Calculated properties

compound & system & method & remark & reactant adsorption energy (negative if bound) [eV] & E(separated products) − E(separated reactants) [eV] & reaction energy at the best site found, after byproduct desorption and relative to the separated reactants [eV] & energy change on going from infinitely separated reactants to surface-bound products, before any desorb [eV] & energy cost of releasing the product molecule from the surface into the gas phase [eV] \\
\hline
α-cristobalite SiO$_{2}$(101) with a single-silanol density of 4.9 nm⁻² & reaction O-Ga(NMe2)2* + H2O → O-Ga(NMe2)(OH)* + HNMe2 (co-reactant's ligand exchange; following O-H* + Ga(NMe2)3 → O-Ga(NMe2)2* + HNMe2; the grafted Ga is bonded to one O and one OH of the surface), 1.63 nm² surface cell & HSE06-D3(BJ)//r2SCAN+rVV10 & not checked against measurements & -0.89 & -0.16 & -0.23 & -1.40 & 1.24 \\